{"compound": "Sn₂ZrPtS₈ (tin zirconium platinum sulfide)", "system": "sheet", "method": "PBE", "remark": "doubtful: it includes the strain energy of another functional's geometry", "E_mix (reference: SnPtS₄ and SnZrS₄ sheets of the same type) [meV/atom]": 28.73}